Formula & System & Theory & Remark & Result \\
\hline
diamond cubic Si & native Si interstitial, q = 0, point group Cs, approximately C_2v & HSE06 at r²SCAN's lattice & the structure may be metastable in r2SCAN & interatomic distance d_Si–Si from the defect Si, averaged over 2 adjacent Si atoms (single-k-point calculation, 64-site supercell) 2.348 Å \\
the gas-phase reaction ScH3 + NH3 → ScH2(NH2) + H2 & - & PBE0-D3(BJ) & not checked against measurements; the reactants first form a complex; the barrier from the reactants' complex may be much higher & ΔH^‡ at 298 K for one step, referenced to isolated reactants -88.0 kJ mol⁻¹; entropy of activation at 298 K and 1 bar (elementary step, from separated reactants) -137 J/(mol K) \\
gas-phase dissociation AlMe2(OEt) → AlMe2 + OEt & - & PBE0-D3(BJ)//ωB97X-D3(BJ) & not checked against measurements; a structure keeps a stray imaginary mode & 0 K bond dissociation energy 4.68 eV \\
otherwise clean Si(001)-2×1 & reaction Br* + H* → HBr(g) (recombinative desorption) at facing atoms of two dimer rows (Ge-Br and Ge-H), 2.36 nm² cell & r²SCAN+rVV10 & not checked against measurements; a bare dimer is flat rather than buckled in some state; a state with two lone dangling bonds may have a lower, spin-polarized form & reaction energy to the separated products 2.00 eV \\
m-HfO$_{2}$ & Au interstitial, charge +1, atom: O with 1 Au at 2.07 Å and 3 Hf at 2.15 to 2.22 Å, 2.1 Å from the defect & r²SCAN ΔSCF & such values missed their lab check & O 1s core-level shift relative to the same site in the perfect crystal 0.72 eV; ΔE$_{B}$(O 1s) relative to the perfect-crystal O site average 0.48 eV; initial-state contribution to the O 1s core-level shift relative to the same site in the perfect crystal 1.24 eV; final-state relaxation contribution to the O 1s BE shift from the perfect-lattice value at the same site -0.52 eV \\
amorphous oxide with a metal composition of In:Ga:Zn = 2:1:2 & In atom (bonded to 5 O; 3.47 Å from the defect) at an O vacancy (charge +2; the missing O was bonded to 2 In, 1 Ga and 1 Zn; nearest metals Zn at 2.0 Å, Ga at 2.4 Å, In at 2.4 Å, In at 2.4 Å and Zn at 3.2 Å) & DFT (r2SCAN) & such values missed their lab check, which had only other elements; a learned potential made the glass; includes a lasting rearrangement of the glass & quadrupole coupling constant C_Q of ¹¹⁵In 394 MHz; quadrupole asymmetry parameter η 0.37 \\
hydroxylated m-ZrO$_{2}$(-111) with 4.5 bridging OH/nm² & tricarbonyl(2,3-dimethylbutadiene)ruthenium adsorbed, 1.33 nm² supercell, gas pressure 10 Pa & transition-state theory on r²SCAN+rVV10 & not checked against measurements & common logarithm of the fraction of sites occupied by the intact molecule at equilibrium at 250 °C, disregarding reactions -5.8 \\
Co at the Rh(111)/TiN(111) coincidence interface with N-terminated TiN & A = 1.00 nm² per solute, coincidence lattice of 16:13 surface meshes, azimuthal rotation 13.9°, TiN strained by -0.4% and -0.4% & RPBE & the same calculation in r2SCAN missed its lab check; an idealized interface, with no sites tried inside the TiN & Rice-Wang embrittlement energy per solute atom, signed negative for embrittlers and positive for cohesion enhancers, solute ending up on the Rh fracture surface 0.09 eV \\
Mg substituting for Sc at the Σ5 (210)[001] symmetric tilt grain boundary in L12 Al$_{3}$Sc & 2.68 at/nm² of solute & PBEsol + Landauer transport & the same calculation in r2SCAN missed its lab check on pure metals' clean boundaries; may not be converged & solute-induced increase in specific grain boundary resistance 0.64 fΩ m²; resistance–area product (RA) 2.12 fΩ m²; average probability of electron reflection 55.1 %; Landauer conductance per unit area 0.2597 ×10¹⁵ S/m² \\
amorphous InGaZnO4 & O atom (neighbours Ga at 1.79 Å (which has 4 O), In at 2.02 Å (5 O)), defect-free, quenched sample 8, 1 eV broadening, energy scale calibrated to ZnO's measured peak & LAK with a full core hole on r²SCAN geometries & such values missed their lab check; a learned potential made the glass & O K-edge absorption onset at a cross section of 0.25 Mb 531.03 eV; O K-edge XAS centroid (528–548 eV) 538.15 eV; oxygen K-edge absorption peak energy (1st of 3 peaks) 533.3 eV; energy of the 2nd of 3 maxima in the oxygen K-edge X-ray absorption spectrum 535.5 eV; O K-edge photoabsorption peak location (no. 3 of 3) 545.5 eV \\
near-interfacial V_O in an amorphous HfO$_{2}$/In$_{3}$GaZn$_{2}$O$_{8}$ bilayer, both layers amorphous & 0.0 Å into the amorphous HfO2 from interface 2, total charge +1, reaction: H in the O vacancy → the vacancy + H on a nearby anion & DFT (r2SCAN) & one path at one site in one model; the reactants have a lower arrangement; not checked against measurements & E$_{a}$,fwd 1.32 eV \\
amorphous In-Ga-Zn oxide (In:Ga:Zn = 3:1:1) & O atom (bonded to 2 In and 1 Ga; 2.99 Å from the defect) at interstitial H (charge -1; as H on metal; nearest metals Ga at 1.6 Å, Ga at 2.1 Å, Ga at 3.1 Å, In at 3.2 Å and In at 3.2 Å) & DFT (r2SCAN) & not checked against measurements; a learned potential made the glass; usually not the lowest form at this charge; without the cell's charged background, about 0.2 eV higher per unit of positive charge; with the core hole its sign may differ & initial-state contribution to the O 1s binding energy shift from the average over O atoms in the defect-free film -0.58 eV; defect-induced initial-state shift in the O 1s binding energy of the same atom -0.22 eV \\